DFT results

tetragonal AuCuCs2Br6 [I4/mmm] was studied in PET-OMAD-S+D3(BJ) (machine-learned potential), where its bulk modulus B0 equals 22 GPa.
Within r²SCAN, monoclinic Al4Cu2Co [Cm] is found to have a bulk modulus B0 of 129 GPa.
AgCu4Al2 [I4/mmm] was studied in PET-OMat-S (machine-learned potential), where its bulk modulus B0 equals 118 GPa.
Within HSE, tetragonal GaCoRhNb [I-4m2] is found to have a bulk modulus B0 of 228 GPa.
orthorhombic AlAgZr [Cmcm] was studied in GGA-PBEsol, where its bulk modulus B0 equals 116 GPa.
hexagonal GaInSeTe [P63mc] was studied in PET-MAD-S 1.6+D3(BJ) (machine-learned potential), where its bulk modulus B0 equals 27 GPa.
Within r²SCAN, monoclinic ZnCa2NSb [P21/m] is found to have a bulk modulus B0 of 56 GPa.
triclinic Cu12PtNi [P-1] was studied in GGA-PBEsol, where its bulk modulus B0 equals 180 GPa.
Ta3Nb2W5 [P2/m] was studied in GGA-PBEsol, where its bulk modulus B0 equals 257 GPa.
Within GGA-PBEsol, tetragonal BiLa2Te [I41/amd] is found to have a bulk modulus B0 of 57 GPa.
orthorhombic Ni3RhSi2 [Pmc21] was studied in SevenNet-l3i5 (machine-learned potential), where its bulk modulus B0 equals 191 GPa.
Co2Si3Ge [Pn-3m] was studied in PET-OMat-S (machine-learned potential), where its bulk modulus B0 equals 156 GPa.
tetragonal GaMnSi [I4/mmm] was studied in PET-OMat-S (machine-learned potential), where its bulk modulus B0 equals 129 GPa.
Within GGA-PBEsol, hexagonal Sn2FeY6 [P-62m] is found to have a bulk modulus B0 of 59 GPa.
tetragonal ScYK2Te8 [P422] was studied in GGA-PBEsol, where its bulk modulus B0 equals 31 GPa.
Within MACE-MPA-0 (machine-learned potential), monoclinic AgBaI3 [C2/m] is found to have a bulk modulus B0 of 16 GPa.
Within GGA-PBEsol, Ca2LaN2 [R-3m] is found to have a bulk modulus B0 of 49 GPa.
Within MACE-MPA-0 (machine-learned potential), Zr2TiCo2Si3 [Cmc21] is found to have a bulk modulus B0 of 165 GPa.
Within MACE-MPA-0 (machine-learned potential), monoclinic In2Au5Ag [C2] is found to have a bulk modulus B0 of 101 GPa.
Ba3Hf2MnO9 [P-3m1] was studied in PET-OMat-S (machine-learned potential), where its bulk modulus B0 equals 153 GPa.
Within GGA-PBEsol, monoclinic InLaCa2SeS3 [Pm] is found to have a bulk modulus B0 of 51 GPa.
Within PET-OMat-S (machine-learned potential), Ta2NbW3Mo6 [Immm] is found to have a bulk modulus B0 of 248 GPa.
orthorhombic W4Nb3Ta [Pmmm] was studied in HISS, where its bulk modulus B0 equals 263 GPa.
orthorhombic In2Cd3Rh6Mn [Cmmm] was studied in PET-OMat-S (machine-learned potential), where its bulk modulus B0 equals 138 GPa.
tetragonal AlHf4P [P4/mcc] was studied in PET-OMAD-S (machine-learned potential), where its bulk modulus B0 equals 117 GPa.
Ca3PBr2Cl [P4/mmm] was studied in PET-OMAD-S (machine-learned potential), where its bulk modulus B0 equals 38 GPa.
Within PET-OMAD-S (machine-learned potential), monoclinic BeRbI3 [C2/m] is found to have a bulk modulus B0 of 9 GPa.
monoclinic Pt4Co3Mo2 [C2/m] was studied in GGA-PBEsol, where its bulk modulus B0 equals 277 GPa.
Within GGA-PBEsol, orthorhombic SnAg2Ca [Pmmn] is found to have a bulk modulus B0 of 46 GPa.
Within r²SCAN, tetragonal Mo4WTi5Ta2 [I4/mmm] is found to have a bulk modulus B0 of 186 GPa.
Within MEAM (force field), orthorhombic Ni5Ti3 [Amm2] is found to have a bulk modulus B0 of 139 GPa.
cubic Cd4Na4As3P [P-43m] was studied in GGA-PBEsol, where its bulk modulus B0 equals 46 GPa.